First-principles data

Crystal, System, Method, Remark, Potential energy (relative to the slab at rest and the projectile far away) [eV]
(0001) plane of graphite, "one impact of a neutral 48 eV Ar atom, incident along the normal, aimed at a point 0.1 Å from the highest C atom, on a line that passes 0.10 Å from C at the top and 1.36 Å from C at the top, slab at 0 K, at the moment of the greatest force on the projectile", r²SCAN+rVV10 on r²SCAN geometries, "not checked against measurements; one trajectory, not a mean", 21.79